1. fluorinated (110) face of rutile-phase SnO2 carrying 9.3 fluorine atoms per square nanometer, reaction Sn* + 4 F* + 3 Hdmae(g) → Sn vacancy + SnF(dmae)3(g) + 3 HF(g) (dmae = 2-dimethylaminoethoxide) at a top Sn atom (originally bonded to 5 O and 1 F), 1.29 nm² cell: HSE06-D3(BJ)//r²SCAN+rVV10 (remark: r2SCAN+rVV10 missed its lab check on which materials etch; sensitive to the slab's thickness) overall reaction energy per atom removed 5.08 eV